DFT results

RuPdTe₄ [P2₁/c] was studied in DFT (r2SCAN), where its ε″ (interband, 0.5 eV) equals 36, its ε″ (interband, 0.75 eV) equals 16, its ε″ (interband, 1 eV) equals 11, its ε″ (interband, 1.25 eV) equals 20, its ε″ (interband, 1.5 eV) equals 26 and its ε″ (interband, 2 eV) equals 18.

Within DFT (r2SCAN), Cd₂PdCa [Pnma] is found to have an ε″ (interband, 3 eV) of 7.9 and an ε″ (interband, 5 eV) of 3.8.

CuAgAuAl [F-43m] was studied in DFT (r2SCAN), where its ε″ (interband, 3 eV) equals 12 and its ε″ (interband, 5 eV) equals 4.8.

Within DFT (r2SCAN), RhMgSc₂ [Fm-3m] is found to have an ε″ (interband, 3 eV) of 15 and an ε″ (interband, 5 eV) of 7.2.

ZnCu₅Ge [C2/c] was studied in DFT (r2SCAN), where its ε″ (interband, 0.5 eV) equals 100, its ε″ (interband, 0.75 eV) equals 54, its ε″ (interband, 1 eV) equals 32, its ε″ (interband, 1.25 eV) equals 21, its ε″ (interband, 1.5 eV) equals 16 and its ε″ (interband, 2 eV) equals 13.

Within DFT (r2SCAN), IrRh₂Mg₈ [C2/m] is found to have an ε″ (interband, 0.5 eV) of 33, an ε″ (interband, 0.75 eV) of 33, an ε″ (interband, 1 eV) of 35, an ε″ (interband, 1.25 eV) of 29, an ε″ (interband, 1.5 eV) of 20 and an ε″ (interband, 2 eV) of 14.

Pd₆RhNb₂ [C2/m] was studied in DFT (r2SCAN), where its ε″ (interband, 0.5 eV) equals 86, its ε″ (interband, 0.75 eV) equals 55, its ε″ (interband, 1 eV) equals 47, its ε″ (interband, 1.25 eV) equals 44, its ε″ (interband, 1.5 eV) equals 38 and its ε″ (interband, 2 eV) equals 31.

Sc2Ni6Ga [C2/m] was studied in DFT (r2SCAN), where its ε″ (interband, 3 eV) equals 13 and its ε″ (interband, 5 eV) equals 6.8.

CuRhHf₄ [P4/mmm] was studied in DFT (r2SCAN), where its ε″ (interband, 3 eV) equals 16 and its ε″ (interband, 5 eV) equals 10.

Sc₅Se₈ [C2/m] was studied in r2SCAN+rVV10, where its ε″ (interband, 3 eV) equals 9.1 and its ε″ (interband, 5 eV) equals 8.0.

Within DFT (r2SCAN), Zn₄Ba₃Ge₄ [Immm] is found to have an ε″ (interband, 3 eV) of 14 and an ε″ (interband, 5 eV) of 6.8.

AlZn₄Pt₃Sr₂ [P-4m2] was studied in DFT (r2SCAN), where its ε″ (interband, 0.5 eV) equals 90, its ε″ (interband, 0.75 eV) equals 54, its ε″ (interband, 1 eV) equals 36, its ε″ (interband, 1.25 eV) equals 21, its ε″ (interband, 1.5 eV) equals 19 and its ε″ (interband, 2 eV) equals 15.

Cu₂SrSb₂ [C2/m] was studied in DFT (r2SCAN), where its ε″ (interband, 0.5 eV) equals 22, its ε″ (interband, 0.75 eV) equals 20, its ε″ (interband, 1 eV) equals 19, its ε″ (interband, 1.25 eV) equals 19, its ε″ (interband, 1.5 eV) equals 19 and its ε″ (interband, 2 eV) equals 20.

Within DFT (r2SCAN), Ca2LaIr [Pnma] is found to have an ε″ (interband, 0.5 eV) of 66, an ε″ (interband, 0.75 eV) of 39, an ε″ (interband, 1 eV) of 26, an ε″ (interband, 1.25 eV) of 21, an ε″ (interband, 1.5 eV) of 17 and an ε″ (interband, 2 eV) of 13.

Within r2SCAN+rVV10, La₆GeSi₂Br₃ [C2/m] is found to have an ε″ (interband, 0.5 eV) of 3.4, an ε″ (interband, 0.75 eV) of 6.5, an ε″ (interband, 1 eV) of 4.8, an ε″ (interband, 1.25 eV) of 5.1, an ε″ (interband, 1.5 eV) of 6.2 and an ε″ (interband, 2 eV) of 6.7.

Within DFT (r2SCAN), V6IrGe [Pm-3] is found to have an ε″ (interband, 0.5 eV) of 109, an ε″ (interband, 0.75 eV) of 47, an ε″ (interband, 1 eV) of 57, an ε″ (interband, 1.25 eV) of 59, an ε″ (interband, 1.5 eV) of 51 and an ε″ (interband, 2 eV) of 33.